Calculations on perovskite (BaTiO3)_8 containing 1 Ba-site Nd and 1 Ti-site Al (single stress-free SQS cell, R3m) with r2SCAN+rVV10 (remark: not checked against measurements) yield a mean bond length of Al of 1.980 Å, a shortest bond of Al of 1.977 Å, an effective coordination number of Al of 6, a largest displacement of Al from its ideal site of 0.04 Å and a largest displacement of O from its ideal site of 0.10 Å.